Calculated properties

We ran r2SCAN meta-GGA on Rb₃Zr₂F₁₁ (space group I4/mmm) and found that its density is 3.38 g/cm³, its energy above competing phases is 56 meV/atom and its cohesive energy is 5.15 eV/atom.
When Cs₂Rh₃Nb₃Te₁₂ (space group P1) (treated as non-magnetic) is calculated with r2SCAN+rVV10, the density is 5.69 g/cm³ and the cohesive energy is 4.11 eV/atom.
When Tl₂PtSnSe₄ (space group I4/mcm) is calculated with r2SCAN+rVV10, the density is 7.97 g/cm³, the energy above competing phases is 54 meV/atom and the cohesive energy is 3.58 eV/atom.
When CaPb₂IrO₆ (space group P2₁/c) is calculated with r2SCAN meta-GGA, the density is 8.84 g/cm³, the energy above competing phases is 34 meV/atom, the cohesive energy is 4.71 eV/atom and the states at Fermi level is 0.04 per eV per atom.
When Lu₂Os₃Ir (space group P6₃/mmc) is calculated with r2SCAN meta-GGA, the density is 17.81 g/cm³, the energy above competing phases is 0 meV/atom, the cohesive energy is 7.23 eV/atom and the states at Fermi level is 0.80 per eV per atom.
When BaCuScS₃ (space group Cmcm) is calculated with r2SCAN meta-GGA, the density is 4.43 g/cm³, the energy above competing phases is -76 meV/atom and the cohesive energy is 5.03 eV/atom.
When GdMg₂Ag₄ (space group I4/mmm) is calculated with r2SCAN meta-GGA, the density is 7.59 g/cm³, the cohesive energy is 2.93 eV/atom and the states at Fermi level is 0.50 per eV per atom.
When Co₅Ni₃B₇ (space group Pmm2) is calculated with r2SCAN meta-GGA, the density is 7.54 g/cm³, the energy above competing phases is 48 meV/atom, the cohesive energy is 5.63 eV/atom and the states at Fermi level is 0.26 per eV per atom.
When RbLi₂FeF₆ (space group R3̄) is calculated with r2SCAN+U, the density is 3.03 g/cm³ and the energy above competing phases is 18 meV/atom.
We ran r2SCAN+U on Tl2ThUO6 (space group Fm-3m) and found that its density is 9.45 g/cm³ and its energy above competing phases is 72 meV/atom.
When ScMnNi4 (space group F-43m) is calculated with r2SCAN meta-GGA, the density is 7.30 g/cm³, the energy above competing phases is -12 meV/atom, the cohesive energy is 4.69 eV/atom and the states at Fermi level is 0.84 per eV per atom.
We ran r2SCAN meta-GGA on GdNb2B6 (space group P6/mmm) and found that its density is 7.45 g/cm³, its energy above competing phases is -18 meV/atom, its cohesive energy is 6.76 eV/atom and its states at Fermi level is 0.22 per eV per atom.